DFT results

clean anatase TiO2(101), surface O atom (bonded to 2 Ti, and to Al of the adsorbate; level with the adsorbate-free surface's top heavy atom) beside intact adsorbed AlMe2Cl, adsorbate coverage of 0.86 per nm² / r2SCAN+rVV10 / distance from O to its nearest bonded Ti neighbour: 1.91 Å / largest bonded O–Ti distance: 1.97 Å / surface–adsorbate O–Al bond length: 1.84 Å